DFT results

harmonic transition-state theory on optB88-vdW//rev-vdW-DF2 gives the reaction Mo(C6H6)2* → Mo(cyclo[CCHCHCHCHCH])(C6H6)* + H* on Mo(321) precovered with 10.8 O per nm² (in-plane cell area 1.67 nm²) (remark: the same calculation in rev-vdW-DF2 missed its lab check on clean surfaces' barriers; any barrier to entering the layer is left out; may be too fast, as any rise to the separated fragments isn't counted) a log10 of the reaction probability per collision from the gas (300 °C, if the layer doesn't block it) of 0.0.

harmonic transition-state theory on optB88-vdW//rev-vdW-DF2 predicts that the reaction CH<sub>3</sub>CH<sub>2</sub>OH* → CH<sub>3</sub>CHOH* + H* on Ru(0001) precovered with 1.3 COD per nm² (1.59 nm² cell, cod: 1,5-cyclooctadiene) (remark: the same calculation in rev-vdW-DF2 missed its lab check on clean surfaces' barriers; any barrier to entering the layer is left out) has a log10 of the reaction probability per collision from the gas (300 °C, if the layer doesn't block it) of -5.0.

harmonic transition-state theory on r2SCAN+rVV10//rev-vdW-DF2 predicts that the dissociation of adsorbed H<sub>2</sub>O to adsorbed OH and H on Rh(211) with 1.7 preadsorbed acetylacetonate ligands per nm² (1.78 nm² cell, acac: acetylacetonate) (remark: the same calculation in rev-vdW-DF2 missed its lab check on clean surfaces' barriers; any barrier to entering the layer is left out; the slab's lower magnetic state isn't used) has a log10 of the reaction probability per collision from the gas (300 °C, if the layer doesn't block it) of -1.6.

harmonic transition-state theory on r2SCAN+rVV10//rev-vdW-DF2 gives the reaction Ir(MeCp)(cod)* → Ir(cyclo[CCH2CH2CHCHCH2CH2CH])(MeCp)* + H* on Ir(211) precovered with 1.1 (MeCp) per nm² (1.82 nm² cell, cod: 1,5-cyclooctadiene) (remark: the same calculation in rev-vdW-DF2 missed its lab check on clean surfaces' barriers; may be too fast, as any rise to the separated fragments isn't counted) a log10 of the reaction probability per collision from the gas (300 °C, if the layer doesn't block it) of 0.0.